DFT results

formula & space group & case & functional & remark & substitutional energy [eV] \\
\hline
Mg3CdO4 & Pmn21 & Sb substituting for Mg (site 1 of 2), 1 in 12 & hybrid DFT (HSE06) & - & 6.00 \\
PdBe12 & I4/mmm & Ag_Pd center, substitution level 1/4 & MACE-MPA-0 (machine-learned potential) & - & 2.08 \\
HfCoSi & Pnma & W substituting for Hf, 1 in 8 & hybrid DFT (HSE06) & doubtful: it includes the strain energy of another functional's geometry & 1.12 \\
niobium oxide dibromide & - & Sb_Nb center in a sheet, substitution level 1/8 & DFT-PBEsol & - & 3.89 \\
CdInGaO4 & Cm & H substituting for O (next to 2 Cd, 1 Ga and 1 In), 1 in 16 & MS-PBEl & doubtful: it includes the strain energy of another functional's geometry & 3.02 \\
AlB2-type hafnium diboride & - & Ir_Hf center, substitution level 1/8 & DFT (r2SCAN) & - & 5.24 \\
silver aluminum sulfide & P3m1 & Sn_Al center, substitution level 1/9 & hybrid DFT (HSE06) & doubtful: it includes the strain energy of another functional's geometry & 3.01 \\
A15 V3Au & Pm-3n & Mo substituting for Au, 1 in 8 & DFT (r2SCAN) & - & -0.29 \\
InBa5Si2 & Fmmm & Cd_In center, substitution level 1/4 & DFT (r2SCAN) & - & 0.68 \\
Pd2NiTe4 & C2/m & In substituting for Pd, 1 in 8 & MACE-MPA-0 (machine-learned potential) & - & 0.78 \\
Ir2Hf2Ca & I4/mmm & Sc_Hf center, substitution level 1/10 & hybrid DFT (HSE06) & - & 0.01 \\
InPdCa & P31m & Au_Pd center (next to 3 Ca and 6 In), substitution level 1/9 & DFT (r2SCAN) & - & 0.20 \\
ZnAgYLa & P4mm & Sr_Y center, substitution level 1/8 & hybrid DFT (HSE06) & - & 0.64 \\
W2NbC3 & P-6m2 & N_C center (next to 6 W), substitution level 1/12 & hybrid DFT (HSE06) & - & -1.47 \\
TaMnIr2 & P4/mmm & Hf substituting for Ta, 1 in 8 & DFT-PBEsol & - & -0.25 \\
WNb2Hf2C5 & R3m & O_C center (next to 3 Hf and 3 W), substitution level 1/20 & TM & doubtful: it includes the strain energy of another functional's geometry & -2.93 \\